DFT results

We ran DD-RSH-CAM with spin-orbit coupling on NaAsSe₂ [Cc, #9] and found that its calculated DD-RSH-CAM direct–fundamental gap difference E_g,dir − E_g is 0.03 eV.